First-principles data

* tetragonal Sc2RhPd (P4/mmm), (110)-oriented surface, t_film = 4.5 Å: vdW-DF-cx density of states within about 0.2 eV of the Fermi energy 0.599 states/eV per atom
* rhombohedral SrRh2Zn (R-3m), (10-10)-oriented surface, t_film = 7.6 Å: GAM density of states within about 0.2 eV of the Fermi energy 1.065 states/eV per atom
* monoclinic Hf2Ni3Cu4 (C2/m), (001)-oriented surface, t_film = 18.1 Å: SG4 density of states within about 0.2 eV of the Fermi energy 0.520 states/eV per atom
* rhombohedral SrPtAl2 (R-3m), (10-10)-oriented surface, t_film = 9.9 Å: DFT (PBEsol) density of states within about 0.2 eV of the Fermi energy 0.555 states/eV per atom
* tetragonal IrPdZnSn (I-4m2), (100)-oriented surface, t_film = 6.2 Å: DFT (PBEsol) density of states within about 0.2 eV of the Fermi energy 0.514 states/eV per atom
* BaPdGa, (110) film, thickness ≈ 10 Å, indices referred to the ordered cell, Ca substituted for the outermost Ba: DFT (PBEsol) density of states within about 0.2 eV of the Fermi energy 0.617 states/eV per atom
* Zr3O, (11-20) film, ≈11 Å thick, Zr → Ti substitution at the outermost Zr sites: DFT (PBEsol) density of states within about 0.2 eV of the Fermi energy 0.962 states/eV per atom, spin polarisation in the vicinity of the Fermi level 18.74 %, largest local magnetic moment (spin contribution) 0.828 μ_B
* hexagonal ZrCoZn (P-62m), (10-10)-oriented surface, t_film = 11.7 Å: MVS density of states within about 0.2 eV of the Fermi energy 0.794 states/eV per atom